Compound & System & Method & Remark & Result \\
\hline
a-Ga-Zn-O (cation ratio Ga:Zn = 2:1) & O atom (neighbours Ga at 1.80 Å (which has 3 O), Zn at 1.98 Å (5 O), Zn at 1.98 Å (5 O); 2.04 Å from the defect) at an O vacancy with one H 3.6 Å away (charge 0; as H on metal; the missing O was bonded to 2 Ga and 1 Zn; the metals nearest to the vacant site are Ga at 1.6 Å, Ga at 1.8 Å, Zn at 2.1 Å, Ga at 3.2 Å and Ga at 3.3 Å) & LAK on r²SCAN geometries & a learned potential made the glass; this form is never the stable one in HSE06 & integrated s spin density within the atom's PAW sphere 0.003 electrons; atomic p spin population (PAW sphere) 0.069 electrons \\
cation-codoped polar orthorhombic ZrO2 containing Al (3.12% of cation sites) and V (3.12% of cation sites) & unstressed, a single quasi-random Zr30AlVO64 supercell, uniform P reversal in which polar and spacer layers trade places & PBEsol & the same calculation in r2SCAN+rVV10 missed its lab check; real films switch at far lower fields & forward-switching intrinsic Ec, from the steepest gradient of the energy–polarization path 6.9 MV/cm; intrinsic coercive field for backward switching, from the steepest slope of the energy path 6.5 MV/cm \\
monoclinic gallium(III) oxide & substitutional Ca on the Ga site paired with interstitial Ga, charge +1, spin 1/2, on the Ga site with 6 O at a mean 2.00 Å, about C1 symmetry, nucleus: Ga with 4 O at 1.82 to 2.12 Å and 1 Ga at 2.47 Å, part of the defect and with the most spin & PBEsol on HSE06 geometries & this charge is never the stable one; the isotropic part lacks core polarization & A_iso(⁶⁹Ga) 1800 MHz; dipolar hyperfine coupling T(⁶⁹Ga) (A∥ = A_iso + 2T) 52.7 MHz \\
pristine cobalt (0001) substrate & surface Co atom (bonded to 9 Co, and to W of the adsorbate; 0.2 Å below the adsorbate-free surface's top heavy atom) beside intact adsorbed WF6, 1.19 nm⁻² coverage & RPBE ΔSCF on r²SCAN+rVV10 geometries & its lab check passed, but had no case like this; partly dissociated, with a bond stretched by over 18%; its calibration, in a metal, may not carry over; about the mean of a spin-split line & binding energy of the Co 2p3/2 photoemission line (zero at the Fermi level, calibrated using one measured line) 778.34 eV \\
gas-phase dissociation Mo(CO)5(NMe3) → Mo(CO)5 + NMe3 & - & ωB97M-V//ωB97X-D3(BJ) & not checked against measurements & bond dissociation energy at 0 K 1.29 eV \\
uncovered Pd(111) surface & reaction N2H4 → NH2* + NH2* (dissociative adsorption), cell cross-section 1.05 nm² parallel to the surface & RPBE//r²SCAN+rVV10 & not checked against measurements; its electronic state is in doubt & ΔE_ads before reaction (negative if bound) -0.49 eV; reaction energy from separated reactants to product -0.89 eV \\
surface reaction MoOCl4_ads → MoCl4_ads + O_ads on Mo(321) with 7.2 × 10¹⁴ cm⁻² of preadsorbed CH3 & 1.11 nm² of surface per periodic cell & optB88-vdW//rev-vdW-DF2 & the same calculation in rev-vdW-DF2 missed its lab check on clean surfaces' barriers; the barrier may be too high, as the path starts above the reactants' lowest state; the layer rearranges into a higher form than its reference, and a lower one may exist; the search may have missed a lower arrangement of the layer; the clean surface's value is doubtful & transition-state destabilization relative to the clean surface, both energies referenced to the gas (positive = less stable) 4.99 eV \\
amorphous indium gallium zinc oxide with an atomic ratio of In:Ga:Zn = 2:3:1 & O atom (bonded to 1 In and 2 Ga; 2.98 Å from the defect) at an O vacancy (charge 0; the missing O was bonded to 1 In, 2 Ga and 1 Zn; nearest metals In at 1.6 Å, Ga at 1.7 Å, Ga at 2.3 Å, Zn at 2.8 Å and Ga at 3.4 Å) & r2SCAN & such values missed their lab check; a learned potential made the glass & ¹⁷O C_Q 5.78 MHz; asymmetry parameter of the nuclear quadrupole interaction 0.37 \\
CoSi2(111) with Si–Co–Si trilayer termination and 0.9 S atoms nm⁻² adsorbed on the initially clean surface & reaction H2S(g) → S(surface) + H2(g), simulation cell with a 1.10 nm² cross-section parallel to the surface & RPBE//r²SCAN+rVV10 & not checked against measurements & ΔEr averaged over coverage from 0 to this value -0.72 eV \\
Si0.75Ge0.25(001) channel strained to Si with HfO2/SiO2 as gate dielectric & interstitial H (charge +1; 1.4 Å into the amorphous SiO2 from the Si0.75Ge0.25/SiO2 interface at the channel's lower face; nearest its centre are H at 0.0 Å, Si at 1.5 Å and H at 2.4 Å) in a stack & PBEsol on HSE06 geometries & atoms' shifts narrowly missed their lab check; one small model of the interface; the alloy is an ordered stand-in; not converged with the cell's size & initial-state Si 2p binding energy shift due to the defect, for a single atom 1.5 Å from the defect centre 0.15 eV; initial-state O 1s binding energy shift due to the defect, for a single atom 2.6 Å from the defect centre 0.34 eV; initial-state O 1s binding energy shift due to the defect, for a single atom 2.9 Å from the defect centre 0.09 eV; initial-state O 1s binding energy shift due to the defect, for a single atom 3.1 Å from the defect centre -0.05 eV; initial-state Ge 2p binding energy shift due to the defect, for a single atom 3.2 Å from the defect centre 0.22 eV; initial-state O 1s binding energy shift due to the defect, for a single atom 3.2 Å from the defect centre 0.05 eV \\
gaseous Si(NH2)2 & name: diamidosilicon & binary-encounter-Bethe (BEB) theory on G0W0 levels//ωB97X-D3(BJ) & this method missed its lab check & peak value of the total electron ionisation cross-section Q_ion 9.29 Å² \\
aqueous cleavage of the Zn-O bond of Zn(OH)(H2O)2-OIn(OH)2(H2O) (a cluster model of an oxide of In, Ga, Zn or Sn, such as IGZO or ITO) by HF with H3O⁺ & +3 explicit H2O, 1 M etchant in already associated form, alternative to the lowest route found, entering ligand binds the metal first & r²SCAN-D4/SMD//B3LYP-D4 & this method missed its lab check; the metal has fewer neighbors than in many solids, so may react far more easily than its film; the metal may hold too few waters; ωB97M-V's barriers on metals are below measured ones; forms with a further bridge, which can be much lower, were left out & Δ‡G at 25 °C (greatest increase from the reactants or any preceding local minimum) 33.0 kJ mol⁻¹ \\